Compound & System & Theory & Remark & Barrier height measured from the adsorbed state [eV] & Transition state energy with respect to the separated reactants [eV] & Activation energy of the reverse reaction, measured from the adsorbed products [eV] & Effective activation energy E$_{a}$,eff (largest uphill climb from any state to a later one, desorption included) [eV] \\
\hline
α-cristobalite SiO$_{2}$(101) slab with a surface concentration of 4.9 F atoms per nm² & ligand transfer F* + SnCl2 → Cl* + SnFCl, which hands Cl to a top Si atom (originally bonded to 3 O and 1 F), periodic surface cell, 1.63 nm² in area & ωB97M-V//r2SCAN+rVV10 with a CCSD(T) cluster correction & r2SCAN+rVV10 missed its lab check on barriers; a lower path may exist & 1.37 & 0.86 & 0.53 & 1.37 \\